Calculated properties

ordered Al0.75Ga0.25P0.75As0.25 (space group Pmm2, no. 25) / r²SCAN+D3(BJ)-ATM / static εr 10.1